First-principles data

## Ca16Ge15SbO48 (P-1)
r2SCANh results
ρ_calc: 5.20 g cm⁻³
energy above the lowest-energy combination of other phases: 84 meV per atom

## WTi3C4 (I4/mmm, tetragonal)
DFT (r2SCAN) results
incompressibility: 301 GPa

## TiHf11O12N8 (Pmm2, orthorhombic)
hybrid DFT (HSE06) results
calculated electronic band gap: 2.47 eV

## Al8Fe4Tb (I4/mmm, tetragonal)
DFT (r2SCAN) results
volume: 14.6 A^3/atom

## BiScS3 (R3c), (0001) surface
DFT (r2SCAN) results
surface energy σ: 0.55 J m-2

## Ba3O2 (I4_1md, tetragonal), (110) facet
DFT (r2SCAN) results
surface energy σ: 0.26 J m-2

## zincblende AlSb, face: (1 1 0), atoms: as cut
a search for surface states (r2SCAN+rVV10) results
calculated portion of the bandgap spanned by surface states: 0.82 eV
calculated extent of occupied surface states into the band gap: 0.10 eV
calculated extent of unoccupied surface states into the band gap: 0.72 eV

## TlSc15Ta16O64 (C2)
DFT (r2SCAN) results
net magnetization: 0.00 μB/atom

## Pt6Cu5In (P2/m)
DFT (r2SCAN) results
volume: 14.1 A^3/atom

## ordered Cs0.5K0.5Te (P-62m, hexagonal)
hybrid DFT (HSE06) results
calculated electronic band gap: 1.31 eV

## SnZr3O8 (P-43m, cubic)
DFT (r2SCAN) results
ρ_calc: 6.41 g cm⁻³
energy above the lowest-energy combination of other phases: 48 meV per atom
cohesive energy (E_coh): 6.81 eV/atom

## Al3NiZr2 (R-3m, rhombohedral)
DFT (r2SCAN) results
maximum local magnetic moment: 0.43 Bohr magnetons
saturation magnetic polarisation Js: 0.00 T
absolute value of the spin polarization at EF: 0.00 %
FM stabilisation energy against the most favourable competing order: -10 meV per magnetic atom

## BiSr3Br3 (I4_132, cubic)
the study of doping limits (r2SCAN+rVV10, against HSE06's band edges) results
p-type pinning energy relative to the VBM: 0.07 eV
n-type dopability limit below the conduction-band minimum (CBM): -0.56 eV

## PdNiSi (P-62m, hexagonal), (11-21) facet
RPBE results
remark: on the NiSi side of (11−21), nearest to Ni
RPBE activation energy for H2 dissociation from the gas phase: 0.05 eV
RPBE activation energy for H2* dissociation: 0.34 eV
H2 dissociation TS energy (RPBE): 0.05 eV
RPBE energy of H2 fragments coadsorbed on neighboring sites: -0.24 eV

## K2AgAs (Cmcm), (100) surface
the study of adsorption in HSE06 (starting from r2SCAN's structures) results
HSE06 adsorption energy of CO: -0.22 eV

## MnPt2Se6 (C2/m)
r2SCAN+rVV10 results
interlayer sliding barrier: 3.30 meV/Å²

## Ca3CoC3N3 (P6_3/m, hexagonal)
DFT (r2SCAN) results
net magnetization: 0.00 μB/atom

## Pd6NaAs4 (P-6m2, hexagonal), (10-11) facet
DFT (r2SCAN) results
surface energy σ: 0.68 J m-2

## Hf4Sr3BaO12 (Pm, monoclinic), (001) facet
DFT (r2SCAN) results
surface energy σ: 1.46 J m-2

## BiAgPd2 (Fm-3m, cubic)
r2SCAN+rVV10 results
average formation energy E_f for a vacancy set: 0.55 eV

## Hf2Y2O7 (Imm2, orthorhombic), without spin polarization
DFT (r2SCAN) results
volume: 12.9 A^3/atom

## TaTi4C5 (I4/mmm, tetragonal)
DFT (r2SCAN) results
ρ_calc: 6.93 g cm⁻³
energy above the lowest-energy combination of other phases: 14 meV per atom
cohesive energy (E_coh): 7.44 eV/atom
N(EF): 0.19 per eV per atom

## TaSi15B8P8 (C2, monoclinic), (20-1) facet
DFT (r2SCAN) results
surface energy σ: 1.58 J m-2

## Ni6MnAs (P4/mmm, tetragonal)
DFT (r2SCAN) results
volume: 11.2 A^3/atom